Computed values

the transition state in the aqueous oxidation of the Ge-Ge bond of GeH(GeH3)2-GeH3 (a cluster model of germanium) by H2O2 with HF, 3 further explicit waters, etchant at 1 mol/L, its parts already together, one-step oxidation; at this point: 2 Ge-O bonds form, Ge-Ge breaks, O-O breaks and H transfer by B3LYP-D4/C-PCM => Ge-Ge distance (bond to the leaving group) 2.599 Å, magnitude of the imaginary frequency 702 cm-1, Ge-O distance (forming bond) 2.418 Å, angle between the forming bond and the bond to the leaving group 57 degrees